DFT results

1. unsupported 6-cation-layer Hf0.5Zr0.5O2 (010) slab cleaved from the antipolar Pbca phase, indexed on a 10.0 × 5.2 × 5.1 Å cell, Hf and Zr in alternate planes, at +3% biaxial strain, bare: r2SCAN+rVV10 (remark: not checked against measurements; it may have no barrier to the lower form; only metastable; the k-mesh can miss a band edge) electron affinity (EA) at the higher-vacuum-level face 4.05 eV, computed electronic band gap (counting any surface states) 4.15 eV
2. unsupported 8-cation-layer HfO2 (101) slab cleaved from the tetragonal P42/nmc phase, indexed on a 3.6 × 3.6 × 5.2 Å cell, with 4 H2O taken up on each face per 45 Å² cell: one-shot HSE06 on r2SCAN+rVV10 orbitals and geometries (remark: not checked against measurements; it may have no barrier to the lower form; sensitive to the arrangement of H; only metastable; the k-mesh can miss a band edge) electron affinity E_vac − E_C (bulk E_C, avg. of both faces) 0.05 eV
3. unsupported ultrathin film of rutile-phase TiO2 (P42/mnm) consisting of 6 cation planes parallel to (110), 2×1 cell, bare, doped with 2 Lu for Ti and 1 O vacancy per 38 Å² cell, dopants in the middle layers: one-shot HSE06 on r2SCAN+rVV10 orbitals and geometries (remark: not checked against measurements; one-shot gaps come out too wide in this compound; the k-mesh can miss a band edge; 4f levels left out) electron affinity (EA) at the higher-vacuum-level face 5.28 eV, electron affinity E_ea of the termination with the lower vacuum energy 4.37 eV, computed electronic band gap (counting any surface states) 3.21 eV
4. self-standing CeO2(111) film of 5 cationic layers derived from the bulk Fm-3m fluorite structure, with 3 × (O replaced by 2 F) on each face per 51 Å² cell: one-shot HSE06 on r2SCAN+rVV10 orbitals and geometries (remark: not checked against measurements; one-shot gaps come out too wide in this compound; the k-mesh can miss a band edge) electron affinity E_vac − E_C (bulk E_C, avg. of both faces) 3.80 eV
5. (110)-cut slab of B1-AlN (Fm-3m) with 10 cationic layers and vacuum on both sides, 2×2 cell, with 2 HF taken up on each face per 46 Å² cell: one-shot HSE06 on r2SCAN+rVV10 orbitals and geometries (remark: not checked against measurements; sensitive to the arrangement of H; the k-mesh can miss a band edge) electron affinity E_vac − E_C (bulk E_C, avg. of both faces) -0.17 eV
6. a free-standing (001) film of 10 cation layers cut from rutile (P42/mnm) TiO2, 2×2 cell, with 4 HF taken up on each face per 84 Å² cell: one-shot HSE06 on r2SCAN+rVV10 orbitals and geometries (remark: not checked against measurements; sensitive to the arrangement of H; one-shot gaps come out too wide in this compound; the k-mesh can miss a band edge) depth of the conduction band minimum below the vacuum level, averaged over both faces 4.24 eV, computed electronic band gap (counting any surface states) 4.13 eV
7. unsupported 8-cation-layer ZrO2 (112) slab cleaved from the tetragonal P42/nmc phase, indexed on a 3.6 × 3.6 × 5.2 Å cell, bare: one-shot HSE06 on r2SCAN+rVV10 orbitals and geometries (remark: not checked against measurements; it may have no barrier to the lower form; only metastable; the k-mesh can miss a band edge) electron affinity E_vac − E_C (bulk E_C, avg. of both faces) 2.01 eV
8. unsupported ultrathin film of rutile-phase GeO2 (P42/mnm) consisting of 6 cation planes parallel to (101), 2×1 cell, with 2 NH3 taken up on each face per 46 Å² cell: one-shot HSE06 on r2SCAN+rVV10 orbitals and geometries (remark: not checked against measurements; sensitive to the arrangement of H; the k-mesh can miss a band edge) electron affinity E_vac − E_C (bulk E_C, avg. of both faces) 3.03 eV
9. P-3m1 hexagonal La2O3 (0001) film, free-standing, 4 cation layers, indexed on a 3.9 × 3.9 × 6.1 Å cell, 2×2 cell, with 1 H2O taken up on each face per 53 Å² cell: one-shot HSE06 on r2SCAN+rVV10 orbitals and geometries (remark: not checked against measurements; it may have no barrier to the lower form; sensitive to the arrangement of H; only metastable; the k-mesh can miss a band edge) electron affinity E_vac − E_C (bulk E_C, avg. of both faces) 0.29 eV
10. free-standing β-Ga2O3 (-201) slab (C2/m phase) with 4 cation layers, indexed on a 12.2 × 3.0 × 5.8 Å cell, bare: HSE06 on r2SCAN+rVV10 geometries (remark: not checked against measurements; the k-mesh can miss a band edge) electron affinity E_vac − E_C (bulk E_C, avg. of both faces) 4.74 eV